First-principles data

monoclinic lanthanum copper indium oxide (LaCu2InO4) in C2/m, #12, under biaxial strain of +1% in the (001) plane; PBE; distance from In to its farthest first-shell neighbor: 2.305 Å; relative change in the (001) interplanar spacing: -1.206 %
monoclinic tantalum niobium oxide (TaNbO5) in C2/m, #12, ε_[010] = -3.6%, uniaxial; r2SCAN (remark: doubtful); total energy per atom referenced to zero strain: 24.60 meV per atom
monoclinic Sn2HfGeN4 in Cm, #8; PET-OMat-S (machine-learned potential); volume per atom: 15.9 Å³/atom
tetragonal ordered Hf0.25Zr0.75S2 in P-4m2, #115; PBE0; theoretical lowest direct band-gap energy E_dir: 2.336 eV